DFT results

Formula	Symmetry	Method	Bulk elastic modulus [GPa]
Ru₃V	Pm-3m, #221	optB88-vdW	278
Ti4ZnCd	Pmmn	HSE	102